DFT results

Compound, Symmetry, System, Functional, Result
rhombohedral lutetium(III) telluride (Lu2Te3), No. 167, -, GGA-PBEsol, direction-averaged hole mass m_h (harmonic mean) 0.193 mₑ
trigonal In2GaAlN4, No. 156, P3m1 order with 10% unlike pairs, GFN1-xTB (tight binding), "E − E(P3m1 order, 20% unlike pairs) 44.59 meV/atom"
tetragonal ScYAl2O6, No. 123, -, GGA-PBEsol, calculated minimum direct band gap 2.514 eV
rhombohedral K4CuAs2, No. 166, -, PET-OMat-S (machine-learned potential), ΔH_f -0.33 eV atom⁻¹
monoclinic Pt2Te2SeS, No. 6, -, GGA-PBE, ΔH_f -0.35 eV atom⁻¹
tungsten ditelluride (WTe2), -, "two-dimensional (2D) nanosheet, +1.6% uniaxial strain in its plane, at right angles to a shortest lattice vector", HSE06@PBE, ionization energy 4.79 eV
SiGe, Pmma, -, r2SCAN meta-GGA, volume 21.5 Å^3/atom
rhombohedral bismuth selenide, -, -, DFT-LDA, minimum optical phonon frequency ω_min at the Γ point (imaginary modes negative) 48.51 cm^-1
tetragonal ordered Hf0.5Ti0.5N, No. 123, +0.5% biaxial strain in the (100) plane, revPBE, D(E) averaged from about 0.2 eV below to about 0.2 eV above E_F 0.400 states/eV per atom; mean magnitude of the group velocity on the Fermi surface 7.529 10⁵ m/s
ilmenite CdSnO3, R-3, +1.5% biaxial strain in the (11-20) plane, PET-MAD-S 1.6 (machine-learned potential), volume 13.2 Å^3/atom
orthorhombic Rb2Pd3Se4, No. 70, -, PET-OMAD-S (machine-learned potential), volume 26.4 Å^3/atom
orthorhombic Pb2HfTiO6, No. 25, -1.6% biaxial strain in the (001) plane, PBE+U, calculated minimum direct band gap 2.797 eV